Computed values

Formula, System, Method, Remark, Lower limit of log10 of the uptake rate on Cl-terminated SiGe over that on SiO2 (400 °C), Lower limit of log10 of the uptake rate on Cl-terminated SiGe over that on SiO2 (500 °C), Lower limit of log10 of the uptake rate on Cl-terminated SiGe over that on SiO2 (600 °C), Upper limit of log10 of the uptake rate on Cl-terminated SiGe over that on SiO2 (400 °C), Upper limit of log10 of the uptake rate on Cl-terminated SiGe over that on SiO2 (500 °C), Upper limit of log10 of the uptake rate on Cl-terminated SiGe over that on SiO2 (600 °C)
"Si0.5Ge0.5(100)-(2×1), with one Cl on each dimer atom versus amorphous SiO2 with 4.1 OH per nm²", "initial uptake of GeH4 with no inhibitor, precursor at 10 Pa", transition-state theory on HSE06-D3(BJ)//r2SCAN+rVV10 (no better than guessing on published processes), "r2SCAN+rVV10 missed its lab check on sticking probabilities; first steps on ideal surfaces, not a film's selectivity; one patch of a glass that a learned potential made; the limits are for a further step that takes 1 s or no time; the reference surface relaxed to a lower form; the slab has a lower form; this approach missed its lab check on selectivity", -4.1, -5.3, -6.2, 2.4, 2.2, 2.0